According to HSE12s, the (001) surface of Ag2TeO3 [P21/c] (7.2 Å film) has an electron affinity (EA) of 2.81 eV. At the PBEsol level, the (11-20) surface of Ca2AsI [R-3m] (8.7 Å film) shows an electron affinity (EA) of 2.49 eV. At the HSE06+D3 level, a sheet of CaCdI₄ [C2/m] (2-layer stack) shows an electron affinity (EA) of 3.74 eV. At the rVV10 level, a sheet of TaWReS₆ [Cm] (3-layer stack) (remark: doubtful) shows an electron affinity (EA) of 4.64 eV. According to PBEsol, KNaPdS₂(010) [Cmc2₁] (t_film = 16.5 Å) has an electron affinity (EA) of 3.37 eV. According to MVS, a sheet of WMoS4 [Cm] (2 layers) (remark: doubtful) has an electron affinity (EA) of 4.41 eV. At the r2SCAN level, the (100) surface of Cs3AuGe4 [Pmmn] (14.2 Å film) shows an electron affinity (EA) of 1.74 eV. According to HISS, the (001) surface of HfTiSi2O8 [Immm] (9.6 Å film) has an electron affinity (EA) of 5.44 eV. According to r2SCAN, the (100) surface of LuBiO3 [Pnma] (12.2 Å film) has an electron affinity (EA) of 3.00 eV. According to LDA, a sheet of In₂ZrSe₃ [P2₁/m] (1L) has an electron affinity (EA) of 4.18 eV. At the PBEsol level, the (010) surface of LaBiO2Se [P21/m] (8.1 Å film) shows an electron affinity (EA) of 2.11 eV. According to HISS, the (001) surface of LaCrS3 [Pnma] (6.5 Å film) has an electron affinity (EA) of 3.30 eV. At the r2SCAN level, Ag₂TlAsS₄(010) [I222] (t_film = 13.6 Å) (remark: doubtful: the cells may differ in a second way, such as a distortion that only some of them made, so their differences needn't come from the stated change) shows an electron affinity (EA) of 4.17 eV. At the LDA level, Ag₂ClBr(110) [Fmm2] (t_film = 8.1 Å) shows an electron affinity (EA) of 4.10 eV. At the LDA level, KZnSb(112̄0) [P6̄m2] (t_film = 6.7 Å) shows an electron affinity (EA) of 3.34 eV. At the rVV10 level, a sheet of scandium oxyiodide [C2/m] (1L) shows an electron affinity (EA) of 3.96 eV.